{"compound": "rhombohedral LaAlO3", "space_group": "R-3c", "system": "N on O's site next to a vacancy of O, in its lowest form at each charge", "method": "r2SCAN meta-GGA", "remark": "rough, as the host's stress is far from linear; its two charges lie on unlike sites or axes; not checked against measurements", "linear pressure coefficient of ε(+1/0) − E_VBM [meV/GPa]": -1, "rate of change with pressure of EC − ET for the (+1/0) level [meV/GPa]": -5}